Be2GeSiN4 (Pc); r2SCAN; shear modulus of elasticity 171 GPa; elastic modulus 409 GPa
Ga2Se5 (P21212); r2SCAN+rVV10; shear modulus of elasticity 19 GPa; elastic modulus 47 GPa